Calculated properties

crystal  case  theory  remark  result
AlN(0001), with NH2 on three in four of the top Al atoms and NH3 on the rest  C atom (in C4HF5; bonded to 2 F and C, and to N of the surface) of reacted hexafluorobutadiene (split into C4HF5 (with H from the slab, on N) and F (with no bond to the surface)), coverage 1.00 per nm²  r²SCAN ΔSCF on r²SCAN+rVV10 geometries  not checked against measurements; the slab has an unscreened polarization field; other products may be lower  chemical shift ΔEb of the carbon 1s binding energy relative to carbon bonded to 2 fluorine atoms and to carbon in C4F6 vapour -2.27 eV; initial-state C 1s binding energy shift with respect to C bound to 2 F and another C in gaseous C4F6 -1.19 eV; C 1s final-state shift vs. C with 2 F and one C as nearest neighbors in C4F6 vapor -1.08 eV
hydroxylated monoclinic HfO2 (-111) facet with 2.3 terminal OH and 2.3 μ-OH groups per nm²  C atom (bonded to 3 H and C; 1.9 Å above the adsorbate-free surface's top heavy atom) of intact adsorbed ZnEt2, adsorption density 0.76 nm⁻²  r²SCAN ΔSCF on r²SCAN+rVV10 geometries  not checked against measurements  core-level C 1s binding-energy shift (relative to C bonded to 3 H and C in gaseous ZnEt2) -1.19 eV; initial-state part of the C 1s shift (relative to C bonded to 3 H and C in gaseous ZnEt2) -0.06 eV; final-state (screening) part of the C 1s shift (relative to C bonded to 3 H and C in gaseous ZnEt2) -1.13 eV
pristine iridium (111) substrate  C atom (bonded to O and Co, and to Ir of the surface) of intact adsorbed CoCp(CO)2, adsorption density 0.98 nm⁻²  RPBE ΔSCF on r²SCAN+rVV10 geometries  not checked against measurements; partly dissociated, with a bond stretched by over 18%; at best metastable, as a reacted form is lower  shift in carbon 1s binding energy from that of carbon bonded to oxygen and cobalt in dicarbonyl(cyclopentadienyl)cobalt vapour, once the work function of the surface without the adsorbate is added -1.47 eV
bare α-Al2O3(0001)  C atom (in C9H24HfN3; bonded to 2 H, N and C; C-N 1.49 Å, C-C 1.52 Å; one of 2 alike) of the adsorbed product of the step Hf(NEtMe)4 → Hf(NEtMe)3* + NEtMe*, coverage 0.73 per nm²  HSE06 ΔSCF on r²SCAN+rVV10 geometries  not checked against measurements; the product may have lower forms  C 1s binding energy shift relative to C bonded to 2 H, N and C in gas-phase Hf(NEtMe)4 -0.05 eV